With transition-state theory on rev-vdW-DF2//r2SCAN+rVV10 (no better than guessing on published processes), we obtain for the initial uptake of SiH4 with no inhibitor on bare Si0.5Ge0.5(100), with buckled dimers (p(2×2)) versus amorphous SiO2 with 4.1 OH per nm² (precursor at 10 Pa) (remark: this method missed its lab check on sticking probabilities; first steps on ideal surfaces, not a film's selectivity; one patch of a glass that a learned potential made; the slab has a lower form; this approach missed its lab check on selectivity) a log10 of the uptake rate on bare SiGe over that on SiO2 (400 °C) of 7.3.